Relaxed structures from a DFT study of one impact of a neutral 50 eV Ar atom on hydroxylated monoclinic HfO2(001), with 7.6 bridging OH per nm², after adding 7.6 HF per nm²; incident along the normal, aimed at a point 0.1 Å from the highest Hf atom, on a line that passes 0.70 Å from F at the top and 1.99 Å from H at the top

They can include metastable forms, forms that only their symmetry keeps from distorting, and reference structures, such as a clean host or a free molecule. Many lattices were held, and may come from another functional. Learned potentials proposed many of the starting structures, and made any amorphous part.

A slab after an impact (7 F, 19 H, 32 Hf and 70 O atoms), relaxed in r2SCAN with the first 32 atoms held:
128
Lattice="10.179 0 0 0 10.3684 0 0 0 25.8" pbc="T T F"
H 3.292 1.962 2
H 8.381 1.962 2.001
H 3.289 7.146 2
H 8.379 7.145 2
O 3.831 1.323 2.473
O 8.92 1.323 2.473
O 3.829 6.508 2.472
O 8.919 6.507 2.472
H 0.565 0.193 2.641
H 5.654 0.192 2.641
H 0.564 5.377 2.64
H 5.653 5.374 2.643
O 4.339 3.886 2.775
O 9.429 3.885 2.775
O 4.34 9.069 2.774
O 9.429 9.069 2.774
O 1.188 0.791 3.1
O 6.277 0.791 3.099
O 1.187 5.975 3.099
O 6.276 5.973 3.1
Hf 2.993 4.966 3.691
Hf 8.083 4.966 3.691
Hf 2.994 10.15 3.691
Hf 8.083 10.15 3.691
Hf 5.069 2.405 3.925
Hf 10.159 2.406 3.925
Hf 5.069 7.59 3.924
Hf 10.158 7.59 3.924
O 1.733 3.438 4.218
O 6.823 3.437 4.218
O 1.733 8.621 4.218
O 6.823 8.621 4.218
O 8.665 1.235 5.042
O 8.662 6.418 5.038
O 3.557 1.238 5.054
O 3.549 6.425 5.052
O 4.036 3.897 5.318
O 9.124 3.892 5.314
O 4.04 9.078 5.321
O 9.13 9.079 5.315
O 5.892 1.646 5.831
O 5.888 6.831 5.834
O 0.79 1.687 5.876
O 0.786 6.867 5.887
Hf 2.457 2.787 6.223
Hf 7.536 2.782 6.202
Hf 2.445 7.985 6.228
Hf 7.535 7.971 6.203
Hf 4.685 0.226 6.679
Hf 9.791 0.222 6.672
Hf 4.66 5.422 6.674
Hf 9.77 5.399 6.669
O 1.324 9.511 6.938
O 1.28 4.272 6.961
O 6.341 4.261 6.954
O 6.368 9.451 6.956
O 8.183 1.333 7.616
O 3.075 6.529 7.649
O 8.178 6.526 7.614
O 3.091 1.335 7.653
O 3.598 3.85 7.901
O 8.671 3.841 7.872
O 3.628 9.047 7.915
O 8.708 9.045 7.873
O 5.451 0.927 8.535
O 5.423 6.124 8.531
O 0.315 0.863 8.594
O 0.281 6.001 8.577
Hf 7.098 4.968 8.798
Hf 7.142 10.161 8.833
Hf 2.019 4.944 8.859
Hf 2.051 10.141 8.892
Hf 9.388 7.6 9.25
Hf 4.212 2.356 9.312
Hf 9.306 2.372 9.282
Hf 4.208 7.586 9.311
O 0.97 8.53 9.46
O 0.805 3.49 9.641
O 5.878 3.544 9.625
O 5.934 8.702 9.612
O 7.741 1.251 10.236
O 7.735 6.467 10.22
O 2.642 1.289 10.295
O 2.672 6.445 10.268
O 8.207 3.962 10.438
O 3.125 3.914 10.462
O 3.159 9.121 10.522
O 8.309 9.11 10.465
O 5.004 1.696 11.207
O 9.946 1.83 11.248
O 5.053 6.841 11.204
O 10.054 6.994 11.178
Hf 6.712 7.971 11.405
Hf 6.611 2.93 11.512
Hf 1.487 2.854 11.592
Hf 1.662 7.919 11.559
Hf 8.867 5.419 11.716
F 0.515 9.68 11.668
Hf 3.879 5.254 11.807
Hf 8.851 0.232 11.875
Hf 3.733 0.28 12.007
O 0.536 4.646 12.081
F 5.278 9.294 12.109
O 5.566 4.358 12.305
F 2.086 1.236 12.729
F 7.352 1.438 12.74
O 2.893 3.756 12.947
O 2.668 6.531 12.872
O 7.708 6.675 12.871
O 7.572 9.222 12.901
O 8.132 3.941 13.033
H 0.771 4.928 13.047
O 2.657 9.118 13.049
H 8.207 7.31 13.428
H 6.99 9.666 13.542
H 2.067 6.135 13.617
O 0.231 7.91 13.626
F 9.578 0.347 13.733
F 4.487 0.755 13.733
O 0.434 2.743 13.726
H 9.717 3.157 13.669
H 3.115 8.578 13.707
H 7.571 4.28 13.751
H 0.243 1.798 13.941
H 2.656 3.707 13.887
H 0.338 8.757 14.101
H 0.504 7.145 14.208
F 1.008 5.589 14.357
